AlNbO4 (C2/m)
functional: HSE06
calculated minimum direct band gap: 4.65 eV
calculated band gap with SOC: 4.52 eV